fluorinated anatase TiO2 (101) slab with 10.3 F atoms per square nanometre, reaction Ti* + 4 F* + 3 SiH4(g) → Ti vacancy + TiH3F(g) + 3 SiH3F(g) at a top Ti atom (originally bonded to 4 O and 2 F), surface area of 1.16 nm² per cell by ωB97M-V//r2SCAN+rVV10 (remark: r2SCAN+rVV10 missed its lab check on which materials etch) => net reaction energy per atom removed 6.37 eV
amorphous In-Ga oxide (In:Ga = 3:1), hydroxyl's O at interstitial H (charge -1; with two electrons trapped on metals) by LAK ΔSCF on r2SCAN geometries (remark: a learned potential made the glass; without the cell's charged background, about 0.2 eV higher per unit of positive charge; most sites may ionize in a larger cell; some sites aren't minima in HSE06; some sites include a lasting rearrangement of the glass; most sites are probably less stable than at charge +1) => ΔE_B(O 1s) relative to the O average in the defect-free film (mean of 32 sites) 1.10 eV, O 1s BE shift vs. the defect-free film's O mean (lowest of 32 sites) 0.40 eV, highest of 32 site-resolved oxygen 1s binding-energy shifts, with the oxygen mean in the defect-free film taken as zero 2.09 eV, avg. ΔBE(O 1s) (13 sites bonded to 2 In, vs. mean O BE of the defect-free film) 1.03 eV, O 1s core-level binding energy shift relative to the O average in the defect-free film, averaged over the 5 sites bonded to 2 In and 1 Ga 1.39 eV, avg. ΔBE(O 1s) (9 sites bonded to 3 In, vs. mean O BE of the defect-free film) 1.07 eV
missing O atom near the interface of amorphous La2O3 with amorphous HfO2, 1.3 Å deep in the a-HfO2 layer measured from interface 1, bonded to 3 Hf and 1 La by HSE06 (remark: one site in one model) => spin-only total magnetic moment of the supercell, charge state -2 0.00 Bohr magnetons, shortest distance between Hf atoms on opposite sides of the vacancy, charge state -2 3.20 Å
gaseous Si(NMe2)2(OH), name: bis(dimethylamido)(hydroxo)silicon by CCSD(T)//ωB97X-D3(BJ) (remark: not checked against measurements) => ionisation energy (vertical) 6.81 eV, ionization energy (adiabatic) 5.37 eV, vertical first electron affinity 0.38 eV, adiabatic electron affinity (AEA) 1.13 eV, vertical detachment energy of the anion 1.96 eV